NO on an AlN(0001) slab with NH2 on three out of four top Al atoms and NH3 on the others (non-dissociative adsorption, θ = 1.00 nm⁻²) was studied in HSE06-D3//r²SCAN+rVV10 (remark: not checked against measurements; the slab has an unscreened polarization field), where its electronic adsorption energy ΔE_ads, exothermic negative equals -0.14 eV.
The etch step (*Si)SiH2Cl + HF(g) + H2O(g) → *SiH + H2O(g) + SiH2ClF(g) (HF breaking the last Si-Si back bond, with H2O as the proton's relay) on (111)-oriented silicon in which every top surface atom carries one H atom (1.15 nm² supercell) was studied in r²SCAN+rVV10 (remark: not checked against measurements), where its pre-reaction coadsorption energy of the two molecules (negative values indicate binding) equals -0.73 eV, its E(separated products) − E(separated reactants) equals -1.10 eV, its energy change on forming the adsorbed products from the separated reactants equals -1.51 eV and its E_des (both gaseous products together) equals 0.41 eV.
Within r2SCAN, an O atom (bonded to 2 In and 2 Ga; 3.41 Å from the defect) at an O vacancy holding one H (charge +1; as H on metal; the missing O was bonded to 2 In and 1 Ga; nearest metals In at 2.0 Å, In at 2.1 Å, Ga at 2.8 Å, In at 3.1 Å and Ga at 3.2 Å) in amorphous In-Ga oxide (In:Ga = 2:1) (remark: such values missed their lab check; a learned potential made the glass; includes a lasting rearrangement of the glass; the sign means little, as η is near 1) is found to have a C_Q (e²qQ/h) of ¹⁷O of 2.15 MHz and a quadrupolar asymmetry parameter ηQ of 0.93.
Within rev-vdW-DF2, one fluorine atom incorporated on the titanium sublattice of TiSi at 0.8 Å below the Si/Ti-terminated (210) face (axes b < c < a, F relaxes off the site) (remark: this method missed its lab check on pure metals; metastable, as the impurity lies lower away from the site) is found to have a substitutional formation energy E_f (μ_F from gaseous HF minus 1/2 H2, μ_Ti from bulk solid Ti) of 2.15 eV and an energy of segregation from the corresponding site 5.1 Å deep to this site (negative if favorable) of -1.71 eV.
An ordered monolayer of the phosphonic acid C10H6F17O3P (R-PO(OH)2 → RPO3* + H2, R = 1H,1H,2H,2H-perfluorodecyl) on adsorbate-free Mo(110) surface (3.58 molecules/nm², 1 per cell) was studied in rev-vdW-DF2 (remark: this kind of calculation missed its lab check; such tilts were far too large), where its chain tilt angle from the surface normal equals 13 °.
SiC(CH3)(NCH3)2* on Co(0001) was studied in rev-vdW-DF2 (remark: this method missed its lab check; some starts fell apart, so it may be short-lived), where its E_form using CH4, NH3, SiH4 and H2 gases as references equals 3.45 eV.
Within ωB97M-V//ωB97X-D3(BJ), the gas-phase dissociation TiCpBr2⁻ → TiBr2⁻ + Cp (remark: not checked against measurements; a ground state's spin is unsure) is found to have an energy of dissociation at 0 K of 4.27 eV.
a pair of neutral Y and Te atoms in vacuum (lowest state found, E(AB) − E(A) − E(B)) was studied in scalar-relativistic PBE0 (remark: not checked against measurements), where its potential energy of interaction with the atoms 2.4 Å apart equals -3.637 eV.
An aluminum-for-silicon substitution neighboring an aluminum-for-silicon substitution (AlSi–AlSi) in α-quartz SiO2 (charge -1, spin 1/2, about C1 symmetry, nucleus: Si with 4 O at 1.58 to 1.62 Å, 3.92 Å from the atom with the most spin) was studied in HSE06 (remark: the isotropic part lacks core polarization), where its isotropic ²⁹Si hyperfine parameter A_iso equals 1.00 MHz and its axial spin-dipolar term b of the ²⁹Si A-tensor (A∥ = a_iso + 2b) equals -0.40 MHz.
Within r²SCAN with a full core hole, an O atom (of a hydroxyl; neighbours Zn at 2.01 Å (which has 5 O), Zn at 2.04 Å (4 O), Zn at 2.08 Å (5 O); H at 1.007 Å; 1.01 Å from the defect) at interstitial H (charge +1; as a hydroxyl; nearest metals Zn at 2.3 Å, Zn at 2.3 Å, Zn at 2.5 Å, In at 2.6 Å and In at 2.7 Å) in amorphous In-Ga-Zn oxide (In:Ga:Zn = 3:1:2) (1 eV broadening, energy scale calibrated to ZnO's measured peak) (remark: such values missed their lab check; a learned potential made the glass) is found to have a photon energy at which the O K-edge absorption cross section first reaches 0.25 Mb of 533.87 eV, a center of gravity of the O K-edge absorption from 528 to 548 eV of 539.70 eV and an O K-edge absorption peak energy (single peak) of 539.5 eV.
a free-standing (001) film of 5 cation layers cut from monoclinic (P21/c) ZrO2 (bare) was studied in HSE06 on r²SCAN+rVV10 geometries (remark: this method missed its lab check; the k-mesh can miss a band edge), where its ionisation energy I from bulk Ev (mean of top and bottom faces) equals 8.33 eV.
structurally rearranged fluorine-bearing amorphous HfO2 that has adsorbed 0.8 HF molecules per square nanometer (surface unit cell of 1.20 nm²) was studied in r²SCAN+rVV10 (remark: from a provisional projection; one patch of a glass that a learned potential made), where its average ICOHP of the F-Hf bonds for added F coordinated to 2 Hf equals -4.07 eV and its ⟨ICOBI⟩(F–Hf), added F, CN_Hf = 2 equals 0.41.
Within r2SCAN, wurtzite-type GaN with calcium substituted on 4.17% and titanium on 4.17% of the cation sites (zero stress, single Ga44Ca2Ti2N48 SQS, lowest-energy unconstrained switching path found, 48 f.u. reversed) (remark: not checked against measurements) is found to have an activation barrier for ferroelectric switching of 101.9 meV per formula unit.
Within rev-vdW-DF2, Ru(C2H5) adsorbed on Ru(10-11) is found to have a shortest Ru(adsorbate)–Ru(surface) bond length of 2.44 Å, an intramolecular Ru–C bond length of the adsorbed species of 2.04 Å, a d_max(C-H) within the adsorbate of 1.11 Å and an internal C-C bond length of the adsorbate of 1.52 Å.
An N atom (in C6H18HfN3; bonded to 2 C and Hf; one of 2 alike) of the adsorbed product of the step O-H* + Hf(NMe2)4 → O-Hf(NMe2)3* + HNMe2 on amorphous InGaZnO4 with 6.9 OH per nm² (coverage 0.86 per nm²) was studied in PBEsol ΔSCF on r²SCAN+rVV10 geometries (remark: not checked against measurements; one small patch, and a learned potential made the glass; the surface is metastable, as it has a lower form; the product may have lower forms), where its N 1s core-level shift with respect to N bound to 2 C and Hf in gas-phase Hf(NMe2)4 equals -0.61 eV.
Within PBE0-D3(BJ) on r²SCAN+rVV10 geometries, one H2O molecule in amorphous SiO_x (x = 1.5) in a supercell of composition Si44O66 (most favorable site in one cell, center to nearest glass atom 2.61 Å before insertion, shortest contact after insertion 1.98 Å for H–O) (remark: not checked against measurements; the glass is a bond-switching model) is found to have a dissolution energy (referenced to the free gas, negative if favorable) of -0.55 eV.
N2O/NH-terminated TiN(111), NH filling the next N layer (non-dissociative adsorption, θ = 1.08 nm⁻²) was studied in vdW-DF2 (remark: not checked against measurements; an idealized termination), where its electronic adsorption energy ΔE_ads, exothermic negative equals -0.19 eV.
CH2CCH2 adsorbed on Si-terminated tetragonal WSi2(112) was studied in detailed balance with unit sticking on RPBE//rev-vdW-DF2 (remark: the same calculation in rev-vdW-DF2 missed its lab check on binding energies), where its log10(kd/s⁻¹) for desorption at 200 °C equals 5.1, its log10(kd/s⁻¹) for desorption at 300 °C equals 7.3 and its log10(kd/s⁻¹) for desorption at 400 °C equals 8.8.
Interstitial Na in 3C-SiC (F-43m) (with the pure elements as reservoirs) was studied in rev-vdW-DF2 with HSE06 band edges (remark: a lower state may be missing; not checked against measurements), where its defect formation energy E^f for a mid-gap Fermi level equals 6.38 eV and its equilibrium charge state for a mid-gap Fermi level equals 1 e.
Within PW6B95-D3(BJ)//ωB97X-D3(BJ), the homogeneous gas reaction in which CuCl oxidatively adds N2H4 to afford Cu(NH2)2Cl (remark: the same calculation in ωB97M-V missed its lab check on activation energies; spin-contaminated) is found to have a ΔH‡(298 K) relative to separated reactants on the singlet surface of 3.9 kJ mol⁻¹.
tetragonal (P42/nmc) Hf0.5Zr0.5O2 with Dy on 18.8% of the cation sites and compensating vacancies on 4.69% of the O sites (stress-free, one quasi-random Hf13Zr13Dy6O61 cell) was studied in HSE06 on r²SCAN+rVV10 geometries (remark: the same calculation in r2SCAN+rVV10 missed its lab check; the polar phase is strongly distorted; a more distorted form of the stress-free polar phase is lower; the tetragonal cell is distorted, and is tetragonal only on average; nearer to cubic than to tetragonal), where its energy relative to the polar orthorhombic Pca2_1 phase equals -69.9 meV per formula unit.
Within TASK, an O vacancy whose neighbors include 2 N in place of 2 O, near the interface of a-HfO2 on a-In2O3 (a-In2O3 side of interface 1, d = 0.6 Å) (remark: one site in one model; one charge is only metastable; the glass itself may hold the carrier; the defect moves or rebonds away from this site; a nearby site is lower; a lower state of another sort isn't counted; includes a wider rearrangement of the stack; an unsure charge correction; the same calculation in HSE06 missed its lab check) is found to have an Et − Ev (+4/+3), a-In2O3 of -0.24 eV.
Within HSE06-D3(BJ)//r²SCAN+rVV10, the reaction Te (adatom) + Si (top layer) → Te (top layer) + Si (adatom) (incorporation of an adatom) on clean Si(001)-2×1 with −1.5% in-plane biaxial strain (surface cell area 2.29 nm²) (remark: not checked against measurements) is found to have an energy of incorporation, negative when favorable of 0.30 eV.
Within PBE0-D3(BJ)//ωB97X-D3(BJ), the electron-impact fragmentation of AlH(PH3) gas into the anion AlH⁻ and the cation PH3⁺ (remark: not checked against measurements) is found to have a minimum energy thermochemically required for the reaction at 0 K of 9.76 eV.
Within ωB97M-V//ωB97X-D3(BJ), the gas-phase dissociative ionization e⁻ + SiMe(vinyl) → SiMe + C2H3⁺ + 2 e⁻ (remark: not checked against measurements) is found to have a minimum energy thermochemically required for the reaction at 0 K of 12.15 eV.
The reaction O-H* + MoCl5 → O-MoCl4* + HCl at a full inhibitor layer of butanethiol (bound by BuSH + OH* → C4H9S* + H2O; 2.7 per nm²) on a-TiO2 with a surface OH coverage of 4.1 per nm² (1.46 nm² surface unit cell) was studied in optB88-vdW//r²SCAN+rVV10 (remark: not checked against measurements; a lower path may exist; an unconfirmed saddle; one patch of a glass that a learned potential made), where its apparent barrier (transition state vs. separated reactants) equals -0.19 eV, its activation barrier relative to the adsorbed state equals 1.48 eV and its ΔE‡ shift of the TS level by the inhibitor (inhibited − uninhibited, best site on each) equals 0.71 eV.
Pca2₁ HfO2 with 3.12% Sr on cation sites, compensated by vacancies on 1.56% of O sites ((111) film with εxx = εyy = -1% in the film plane, one Hf31SrO63 SQS supercell, homogeneous reversal, former spacer layers carrying the polarization afterwards and former polar layers acting as spacers) was studied in LDA (remark: not checked against measurements), where its activation barrier for ferroelectric switching equals 73.3 meV per formula unit, its relative energy of the reversed state (initial state = 0, dopants not redistributed) equals 30.0 meV per formula unit and its ½ΔP on switching, c-axis component equals 54.1 μC cm⁻².
An O atom (bonded to 1 Ga and 3 Zn; 3.96 Å from the defect) at interstitial H (charge +1; as a hydroxyl; nearest metals Ga at 2.3 Å, Zn at 2.4 Å, Zn at 2.5 Å, Zn at 2.6 Å and In at 3.1 Å) in amorphous In-Ga-Zn oxide (In:Ga:Zn = 1:1:2) was studied in LAK on r²SCAN geometries (remark: such values missed their lab check; a learned potential made the glass), where its C_Q (e²qQ/h) of ¹⁷O equals 1.11 MHz.
The reaction N-H* + HfCl4 → N-HfCl3* + HCl at a full inhibitor layer of pivalic acid (bound by tBuCOOH + NH2* → C5H9O2* + NH3; 3.4 per nm²) on non-crystalline Si3N4 with 4.3 surface NH2 and 4.3 surface NH per square nanometer (1.16 nm² surface unit cell, gas-phase pressure of 10 Pa) was studied in transition-state theory on optB88-vdW//r²SCAN+rVV10 (remark: not checked against measurements; from a constrained structure, not a true saddle; its edge-sharing tetrahedra may be unusually reactive; one patch of a glass that a learned potential made; the slab has a lower form; with estimated vibrations), where its activation energy for reaction out of the adsorbed state from the Arrhenius equation at 250 °C equals 3.68 eV, its log10 of the surface reaction rate constant relative to the adsorbed state, k in s⁻¹, T = 250 °C equals -24.7 and its log10 of the reaction probability per impingement at T = 250 °C equals -37.4.
Within r²SCAN+rVV10, AlMe2Cl adsorbed on Si0.5Ge0.5(100)-(2×1), with one Cl on each dimer atom (coverage 0.82 per nm², reacted: split into AlCH3Cl2 (with Cl from the surface, on Cl) and CH3 (on Si), 1 Al-C bond opened) (remark: not checked against measurements; one random arrangement of the alloy; counts from the monomer, though the vapour can be largely dimers; other products may be lower) is found to have an adsorption energy with surface reaction, referenced to the gas-phase molecule (exothermic negative) of -1.50 eV.
EtNH2 adsorbed on bare NiSi(010), in the setting Pnma, whose b is the shortest axis (non-dissociative adsorption, θ = 0.89 nm⁻²) was studied in vdW-DF2 (remark: the thin slab distorts; the surface is metastable, as it has a lower form), where its d_min(N_ads-Si_surf) equals 2.03 Å.
An ordered monolayer of the phosphonic acid C12H27O3P (R-PO(OH)2 → RPO3H* + ½ H2, R = dodecyl) on adsorbate-free Ta(110) surface (5.21 molecules/nm², 2 per cell) was studied in rev-vdW-DF2 (remark: this kind of calculation missed its lab check; such changes were mostly too negative), where its work-function modification Δϕ due to the coating equals -2.72 eV.